Ni3Cu in Pm-3m, (221) face
functional: DFT-r2SCAN
WF: 4.7 eV

Fe6GaSi in P4/mmm
functional: PBEsol+DMFT at 600 K with a fixed double counting, paramagnetic
DMFT bandgap Eg in the PM phase: 0.0 eV
largest equal-time local moment ⟨m_z²⟩^(1/2) from dynamical mean-field theory (DMFT): 2.63 μ_B
largest PM-state long-lived site magnetic moment along one axis calculated with DMFT: 2.35 μ_B